Computed values

According to DFT-PBE, MnP-type MoAs (Pnma) has a net spin moment of 0.00 μB/atom. According to DFT-PBEsol, Rh4Pt2AuBe3 (P4mm) has a net spin moment of 0.00 μB/atom. At the DFT-r2SCAN level, SmNi4Si (Cmmm) (remark: 4f moments left out) shows a net spin moment of 0.00 μB/atom. At the DFT-r2SCAN level, GdMo2SbO9 (C2/c) (remark: the magnetic order is undecided) shows a net spin moment of 0.54 μB/atom. According to r2SCAN+rVV10, Be2PoTe (I-42d) has a net spin moment of 0.00 μB/atom. At the r2SCAN+rVV10 level, InGeSbO6 (P312) shows a net spin moment of 0.00 μB/atom. At the vdW-DF-cx level, Cs2WBr6 (Fm-3m) shows a net spin moment of 0.22 μB/atom. At the DFT-r2SCAN level, SrB2C2 (P4/mbm) shows a net spin moment of 0.00 μB/atom. According to r2SCAN+rVV10, ordered Mg0.5Hg0.5O (R-3m) has a net spin moment of 0.00 μB/atom. According to DFT-r2SCAN, LaPt2 (P63/mmc) has a net spin moment of 0.00 μB/atom. At the DFT-r2SCAN level, Ba2CaC6O6N6 (R-3) shows a net spin moment of 0.00 μB/atom. At the DFT-r2SCAN level, EuNbF6 (P-1) (remark: the magnetic order is undecided) shows a net spin moment of 1.00 μB/atom. At the DFT-PBE level, Ta2Sn2C (R-3m) shows a net spin moment of 0.00 μB/atom. According to DFT-r2SCAN, Ba5Nb2O10 (Pm) has a net spin moment of 0.00 μB/atom. At the DFT-r2SCAN level, BaNiN (Pbcm) shows a net spin moment of 0.00 μB/atom. At the DFT-PBEsol level, full-Heusler Co2TaSn shows a net spin moment of 0.00 μB/atom. According to DFT-r2SCAN, Ta2NbC3 (P63/mmc) has a net spin moment of 0.00 μB/atom. At the r2SCAN+rVV10 level, BaZnTiSe4 (P4/nbm) shows a net spin moment of 0.00 μB/atom. At the DFT-PBE level, RbPt (P63/mmc) shows a net spin moment of 0.00 μB/atom. At the DFT-PBE level, BaRh2B2 (I4/mmm) shows a net spin moment of 0.00 μB/atom. At the r2SCAN+rVV10 level, Na3AlS3 (P21/c) shows a net spin moment of 0.00 μB/atom. At the DFT-r2SCAN level, K4CdBeO4 (I222) shows a net spin moment of 0.00 μB/atom. According to HSE06+D3, CsKMg(CO3)2 (R-3m) has a net spin moment of 0.00 μB/atom. According to DFT-r2SCAN, HoNi2Ge2 (I4/mmm) (remark: 4f moments left out) has a net spin moment of 0.00 μB/atom. At the DFT-r2SCAN level, Ba5B3CN5 (I4mm) shows a net spin moment of 0.00 μB/atom. At the r2SCAN+rVV10 level, Cs2PdAs2 (Cmcm) shows a net spin moment of 0.00 μB/atom. At the HSE06+D3 level, CdAl2Te4 (I-42m) shows a net spin moment of 0.00 μB/atom. According to optB86b-vdW, antiperovskite Li3OCl has a net spin moment of 0.00 μB/atom. According to DFT-r2SCAN, Zn3TeO6 (R-3) has a net spin moment of 0.00 μB/atom. At the r2SCAN+rVV10 level, Tl(BF4)F2 (Pnma) shows a net spin moment of 0.00 μB/atom. According to r2SCAN+rVV10, LaAlN2 (P3121) has a net spin moment of 0.00 μB/atom. According to DFT-PBE, CsNi4H2Se2 (Cmmm) has a net spin moment of 0.00 μB/atom.